{"formula": "Ag2SrBaS2Se", "sg": "Cm", "xc": "BLYP", "remark": "doubtful: it includes the strain energy of another functional's geometry", "energy relative to the composition-weighted average of Ba2Ag2S2Se and Sr2Ag2S2Se in their C2/m forms [meV atom⁻¹]": 5.410}